compound & case & method & remark & greatest height of the film's O beyond its outermost cations [Å] \\
\hline
a shorted capacitor of polar (Pca21) Hf0.5Zr0.5O2 (111) between Ru(0001) electrodes & 6 cation planes thick, ordered alloy, hcp Ru strained to fit the film, abrupt single-domain model, polarization counted from cubic fluorite, with 1/2 N added for each outermost cation at its top interface, polarized toward the top interface, at the interface that the polarization points toward & r2SCAN+rVV10 & not checked against measurements & 0.95 \\